| Compound | Space group | System | Method | Magnetic moment [μ_B/atom] |
|---|---|---|---|---|
| Cr1 Cu1 O3 S1 Sr2 | Pmmn | spiral magnetic structure, 90° turn angle | PBEsol+U | 0.0 |
| Gd1 La6 Se8 | Fm-3m | biaxial ε∥ = -3.6%, (001) plane | hybrid DFT (HSE06) | 0.5 |
| Ca1 Fe1 O1 S1 | Cmc21 | using the CaCoOS cell parameters | DFT (PBEsol) | 0.0 |
| La1 Ni1 O2 | P4/mmm | under 5 GPa | LAK | 0.2 |